Calculated properties

| Compound | Symmetry | Case | Method | Computed band-gap energy [eV] |
|---|---|---|---|---|
| tetragonal Zr5Fe4Co(110) | P4/mmm, no. 123 | slab thickness = 8.9 Å | HSE | 0.00 |